Computed values

r2SCAN predicts that SrIr2Zn [R-3m] has a ħω_p of 2.82 eV, a root-mean-square Fermi velocity of 3.19 ×10⁵ m/s, a ρλ of 22.5 ×10⁻¹⁶ Ω m², a lowest free-carrier plasma energy of 1.08 eV, a max. plasma freq. of 3.37 eV and an electrical resistivity times electron mean free path (ρ·λ) for transport along the best axis of 15.5 ×10⁻¹⁶ Ω m². r²SCAN+rVV10 predicts that BaSrPt [C2/m] has a ħω_p of 2.39 eV, a root-mean-square Fermi velocity of 4.91 ×10⁵ m/s, a ρλ of 44.2 ×10⁻¹⁶ Ω m², a lowest free-carrier plasma energy of 2.33 eV, a max. plasma freq. of 2.44 eV and an electrical resistivity times electron mean free path (ρ·λ) for transport along the best axis of 43.6 ×10⁻¹⁶ Ω m². r2SCAN predicts that Zr4AlSnN2 [P-6m2] has a ħω_p of 4.28 eV, a root-mean-square Fermi velocity of 5.73 ×10⁵ m/s, a ρλ of 16.4 ×10⁻¹⁶ Ω m², a lowest free-carrier plasma energy of 2.93 eV, a max. plasma freq. of 4.81 eV and an electrical resistivity times electron mean free path (ρ·λ) for transport along the best axis of 13.8 ×10⁻¹⁶ Ω m². r2SCAN gives Ta3CoB7 [Cmcm] a ħω_p of 3.53 eV, a root-mean-square Fermi velocity of 3.52 ×10⁵ m/s, a ρλ of 15.2 ×10⁻¹⁶ Ω m², a lowest free-carrier plasma energy of 3.38 eV, a max. plasma freq. of 3.72 eV and an electrical resistivity times electron mean free path (ρ·λ) for transport along the best axis of 13.6 ×10⁻¹⁶ Ω m². r2SCAN gives ZrPd6Te [P4/mmm] a ħω_p of 3.66 eV, a root-mean-square Fermi velocity of 4.00 ×10⁵ m/s, a ρλ of 16.4 ×10⁻¹⁶ Ω m², a lowest free-carrier plasma energy of 3.28 eV, a max. plasma freq. of 3.84 eV and an electrical resistivity times electron mean free path (ρ·λ) for transport along the best axis of 15.1 ×10⁻¹⁶ Ω m². r2SCAN predicts that NiAu2Zn2 [C2/m] has a ħω_p of 6.86 eV, a root-mean-square Fermi velocity of 8.49 ×10⁵ m/s, a ρλ of 9.07 ×10⁻¹⁶ Ω m², a lowest free-carrier plasma energy of 6.51 eV, a max. plasma freq. of 7.06 eV and an electrical resistivity times electron mean free path (ρ·λ) for transport along the best axis of 8.85 ×10⁻¹⁶ Ω m². r2SCAN gives CoPtZnAl [F-43m] a ħω_p of 4.16 eV, a root-mean-square Fermi velocity of 6.56 ×10⁵ m/s and a ρλ of 19.4 ×10⁻¹⁶ Ω m². r2SCAN gives Ca2CuZn [Amm2] a ħω_p of 4.80 eV, a root-mean-square Fermi velocity of 5.95 ×10⁵ m/s, a ρλ of 13.8 ×10⁻¹⁶ Ω m², a lowest free-carrier plasma energy of 3.60 eV, a max. plasma freq. of 5.89 eV and an electrical resistivity times electron mean free path (ρ·λ) for transport along the best axis of 9.55 ×10⁻¹⁶ Ω m².